Computed values

[r²SCAN+rVV10] short-circuited Ni(111)/Pca2_1-Hf0.5Zr0.5O2(001)/Ni(111) heterostructure, film 8 cation planes thick, ordered alloying, fcc Ni at the film's in-plane lattice constant, sharp monodomain, cubic fluorite reference for P, at the film–Ni interface P points toward (remark: not checked against measurements): number of contacts from film Hf to electrode Ni, normalized by interface area = 17.7 per nm², minimum distance between Hf in the film and Ni in the electrode = 2.54 Å, mean contact distance d(Hf_film–Ni_electrode) = 3.05 Å